DFT results

Tetrakis(dimethylamido)hafnium adsorbed on a full inhibitor layer of acetylacetone (enol) (bound by Hacac + OH* → C5H7O2* + H2O; 3.1 per nm²), less one molecule per cell, on amorphous Ta$_{2}$O$_{5}$ with 4.7 OH/nm² (10 Pa gas pressure, 1.27 nm² cell) was studied in transition-state theory on HSE06-D3(BJ)//r2SCAN+rVV10 (remark: not checked against measurements; one patch of a glass that a learned potential made; the slab has a lower form; with estimated vibrations), where its log10 θ$_{mol}$,eq (fractional, non-reactive) at 250 °C equals -14.3. The band of the N-H stretch of weakly hydrogen-bonded NH bonded to three Al (2 modes per cell) at the reacting site before the step N-H* + SiMe3(NMe2) → N-SiMe3* + HNMe2 on AlN(10-10), with one NH2 on each top Al and one H on each top N (0.9 nm² cell) was studied in PBEsol (remark: not checked against measurements), where its infrared intensity per cell for polarization perpendicular to the surface equals 46 km/mol.